Computed values

[r2SCAN] monoclinic O8P2ScSr (space group C2/m): Curie transition temperature = 73 K, mean-field transition temperature TMF = 153 K, Curie–Weiss temperature = 153 K, magnon bandwidth W = 315 meV
[r2SCAN] orthorhombic AlSi5Y5 (space group Cmcm): real part of the dielectric constant at a wavelength of 633 nm = 7.1, imaginary relative permittivity (2nk) at 633 nm = 18
[r2SCAN] Ta4Nb3Mo4 (space group C2/m): formation energy from the elements = -0.09 eV/atom
[r2SCAN] tetragonal As2EuRu2 (space group I4/mmm): band center ε_4s − EF of occupied As states = -12.21 eV, per-atom electron population of the occupied As(4p) states = 3.3, band center ε_4p − EF of occupied As states = -4.62 eV
[r2SCAN] rhombohedral AuCMn2 (space group R-3m): reflectance at 450 nm = 47 %, reflectance at 550 nm = 51 %, reflectance at 633 nm = 59 %, reflectance at 650 nm = 58 %
[r2SCAN+rVV10] monoclinic Cu2Na2PuTe4 (space group C2/m): band center ε_5s − EF of occupied Te states = -10.99 eV, per-atom electron population of the occupied Te(5p) states = 4.6, band center ε_5p − EF of occupied Te states = -2.54 eV
[r2SCAN] Na6PtGe2 (space group R-3m): C_abs/V of a small sphere in water (400–700 nm) = 13 μm²/μm³, C_abs/V of a small sphere in water (700–1350 nm) = 14 μm²/μm³
[r2SCAN shifted to the HSE06 gap] tetragonal Br2Cu3O4Sr2 (space group I4/mmm): static index of refraction (electronic only) = 1.99, electronic part of the relative permittivity (εel) = 3.96, index of refraction at 589 nm = 2.09, long-wavelength Δn = 0.342, optical anisotropy Δn (589 nm) = 0.450, direct absorption onset at α = 1 μm⁻¹ = 3.51 eV